DFT results

With r2SCAN, we obtain for LiLa2ReO6 (P21/c) a magnitude of e²qQ/h at the La site of 46.8 MHz, a highest nuclear quadrupole resonance frequency of lanthanum of 9.64 MHz, an EFG Vzz (Re) of -18.8 ×10²¹ V/m², a (Vxx − Vyy)/Vzz at the Re site of 0.41, a magnitude of e²qQ/h at the Re site of 880 MHz and a highest nuclear quadrupole resonance frequency of rhenium of 256 MHz. With r2SCAN, we obtain for CeFeSi (P4/nmm) an average partial charge on cerium by Bader partitioning of 1.18 e, an average partial charge on iron by Bader partitioning of -0.35 e and an average partial charge on silicon by Bader partitioning of -0.83 e. With r2SCAN+rVV10, we obtain for Rb3PaSb3Se8 (R-3m) a V/N of 32.5 Å^3/atom. With r2SCAN, we obtain for Ca3SnS4 (P4/mmm) a rigidity modulus of 37.7 GPa, a Young's modulus of 93.7 GPa, a transverse contraction ratio of 0.24, a ρ_calc of 3.23 g/cm3, an inverse volume compressibility of 60.5 GPa and a universal elastic anisotropy (AU) of 0.63.